Computed values

compound; space group; system; method; remark; γ_surf [J m⁻²]
Pd4Ag3Ga; I4/mmm; (100) surface, 10.4 Å film; HSEsol; doubtful: it includes the strain energy of another functional's geometry; 1.29
ZrTi3Ge2; #107; (100) slab, 7.4 Å thick; HSEsol; doubtful: it includes the strain energy of another functional's geometry; 2.37
Ca3Zn; Pnma; (100) surface, 11.8 Å film; DFT-LDA; doubtful: it includes the strain energy of another functional's geometry; 0.90
BaSr2Cu; #166; (11-20) slab, 10.9 Å thick; SevenNet-l3i5 (machine-learned potential); -; 0.22
Ca2In2Bi3; #12; (110) slab, 8.7 Å thick; PET-OMAD-S (machine-learned potential); doubtful; 0.45
LiAgC2; #187; (11-20) slab, 9.4 Å thick; r2SCAN meta-GGA; -; 0.32
HfSb2; #140; (101) slab, 9.0 Å thick; optPBE-vdW; doubtful: it includes the strain energy of another functional's geometry; 0.77
Rb2TcCl2Br4; #139; (101) slab, 5.8 Å thick; DFT (PBEsol); -; 0.08
In2SeS; #10; (100) slab, 13.9 Å thick; DFT (PBEsol); -; 0.68
Nb2B3; #63; (001) slab, 6.2 Å thick; optPBE-vdW; doubtful: it includes the strain energy of another functional's geometry; 3.15
CaAg2Zn2; #139; (100) slab, 6.3 Å thick; PET-MAD-S 1.6 (machine-learned potential); -; 0.88
SrCoRuGe2; #119; (100) slab, 4.1 Å thick; PET-OMat-S (machine-learned potential); -; 1.25
RuBiSb; P21/c; (010) surface, 10.2 Å film; AM05; doubtful: it includes the strain energy of another functional's geometry; 1.14
Rh2Au3Zn4; #164; (10-10) slab, 11.1 Å thick; HSE06 hybrid DFT; doubtful: it includes the strain energy of another functional's geometry; 1.53
BaMg3La2; P4/mmm; (110) surface, 11.3 Å film; r2SCAN meta-GGA; -; 0.66
LaSnSe; #129; (100) slab, 8.4 Å thick; PET-OMat-S (machine-learned potential); -; 0.76
MgHg2SSe2; #36; (100) slab, 12.7 Å thick; r2SCAN+SOC; doubtful: it includes the strain energy of another functional's geometry; 0.18
AlB2-type ZrB2; -; (10-11) slab, 10.8 Å thick; HSE06 hybrid DFT; doubtful: it includes the strain energy of another functional's geometry; 3.13
YbZn2As2; P-3m1; (11-20) surface, 6.2 Å film; HSE06 hybrid DFT; doubtful: it includes the strain energy of another functional's geometry; 0.76
LaNiO6I; #149; (11-20) slab, 10.4 Å thick; SOGGA; doubtful: it includes the strain energy of another functional's geometry; 0.78
BaSrPd2P2; P-3m1; (11-20) surface, 8.3 Å film; HSE06 hybrid DFT; doubtful: it includes the strain energy of another functional's geometry; 0.93
LaTaSi3; #194; (11-20) slab, 6.2 Å thick; DFT (PBEsol); -; 1.78
SrAu3Sn3; #59; (001) slab, 9.5 Å thick; HSE06 hybrid DFT; doubtful: it includes the strain energy of another functional's geometry; 0.50
Sc6Se5S; #12; (010) slab, 17.1 Å thick; SevenNet-l3i5 (machine-learned potential); -; 0.65